We ran PBEsol ΔSCF on r2SCAN+rVV10 geometries on a C atom (in C7H18NSi, which has no bond to the surface; bonded to 2 H, N and C; one of 2 alike) of reacted trimethyl(pyrrolidino)silane (turned into C7H18NSi (with H from the slab, with no bond to the surface)) on non-crystalline SiO<sub>2</sub> carrying 4.1 OH per nm² of surface (0.69 nm⁻² coverage) (remark: not checked against measurements; one small patch, and a learned potential made the glass; the surface is metastable, as it has a lower form; other products may be lower) and found that its core-level C 1s binding-energy shift (relative to C bonded to 2 H, N and C in gaseous SiMe3(NC4H8)) is 0.64 eV.